Computed values

* CLaNi2Sb (No. 63): DFT-LDA density of states within about 0.4 eV of the Fermi level 0.749 states/eV per atom